[transition-state theory on optB88-vdW//r²SCAN+rVV10] amorphous SiO2 dried to 1.4 free OH per nm², with strained Si atoms exposed, Ge2H6 adsorbed, in-plane cell area 1.45 nm², pressure of the gas 10 Pa (remark: not checked against measurements; one patch of a glass that a learned potential made; the slab has a lower form): log10 of the equilibrium fractional coverage by the intact molecule, ignoring reactions (250 °C) = -6.2